Computed values

Within DFT-r2SCAN, tetragonal SrMg₆Al₂ (P4/mmm) is found to have an enthalpy of formation of -0.08 eV atom⁻¹. orthorhombic MgSnBi₂ (Pmmn) was studied in optB88-vdW (remark: doubtful: it includes the strain energy of another functional's geometry), where its enthalpy of formation equals -0.03 eV atom⁻¹. Within DFT-HSE06, rhombohedral K₄CuBr₅ (R3m) is found to have an enthalpy of formation of -1.50 eV atom⁻¹. Within MACE-MPA-0 (machine-learned potential), orthorhombic Mo₃Ir₄Co (Cmm2) is found to have an enthalpy of formation of -0.09 eV atom⁻¹. rhombohedral Zn₂Hg₂STe₃ (R3m) was studied in mBEEF (remark: doubtful: it includes the strain energy of another functional's geometry), where its enthalpy of formation equals -0.37 eV atom⁻¹. tetragonal Ni₃Cd (I4/mmm) was studied in DFT-PBEsol, where its enthalpy of formation equals 0.12 eV atom⁻¹. Within revTPSS, orthorhombic Ge₄SSeTe₂ (Cmmm) is found to have an enthalpy of formation of -0.11 eV atom⁻¹. Within TPSS, trigonal TiTaNbN₃ (P3m1) is found to have an enthalpy of formation of -1.23 eV atom⁻¹. Within DFT-PBEsol, tetragonal Sc₅Co₄Sb (P4/mmm) (in the ferromagnetic phase) is found to have an enthalpy of formation of -0.40 eV atom⁻¹. ScCuPb (P63mc) was studied in OFR2 (remark: doubtful: it includes the strain energy of another functional's geometry), where its enthalpy of formation equals -0.37 eV atom⁻¹. Within DFT-r2SCAN, orthorhombic Zn₄S₂SeTe (Ama2) is found to have an enthalpy of formation of -0.79 eV atom⁻¹. Within SCAN, rhombohedral CuGeNS (R3m) is found to have an enthalpy of formation of 0.71 eV atom⁻¹. rhombohedral Sc₂InTe (R3̄m) was studied in DFT-r2SCAN, where its enthalpy of formation equals -0.84 eV atom⁻¹. Within DFT-r2SCAN, C2MgN2Se2 (P21/c) (remark: doubtful: it includes the strain energy of another functional's geometry) is found to have an enthalpy of formation of -0.12 eV atom⁻¹. orthorhombic TaNb₂WTe₈ (Imm2) was studied in rVV10, where its enthalpy of formation equals -0.23 eV atom⁻¹. Within RPA@r2SCAN, tetragonal V₂Rh (I4/mmm) is found to have an enthalpy of formation of -0.28 eV atom⁻¹.